Crystal	System	Method	Remark	0/-1 CTL referenced to the VBM of amorphous In₃GaZn₂O₈ [eV]
Ga replacing Hf near the interface of an amorphous HfO₂ layer on amorphous In₃GaZn₂O₈	site in the amorphous HfO₂ film, 5.8 Å off interface 1, CN = 6 (O)	TASK	one site in one model; one charge is only metastable; the same calculation in HSE06 missed its lab check	-0.43